First-principles data

r2SCAN gives Sr₂Pd₄AlGe₃ (P-4m2) an average Bader charge of Sr of 1.40 e, an average Bader charge of Pd of -1.00 e, an average Bader charge of Al of 1.46 e and an average Bader charge of Ge of -0.08 e. r2SCAN predicts that Ta2V3B2 (C2/m) has a real permittivity ε′ at 633 nm of 4.9 and an imaginary part of the dielectric constant at a wavelength of 633 nm of 23. r2SCAN predicts that Mg₅Ag₄Ge (P4/mmm) has a calculated electronic band gap of 0.00 eV. r2SCAN+rVV10 gives Cu₃InTe₄ (P-4m2) an unscreened free-electron (Drude) plasma energy of 3.05 eV, a lowest of the three principal unscreened plasma energies of 1.99 eV, a lowest plasmon frequency of 14.85 eV, a solar absorptance of an opaque sample of 60 %, a T_lum (film thickness 10 nm) of 63 % and a hyperbolic spectral bandwidth Δ(ħω) of 0.00 eV.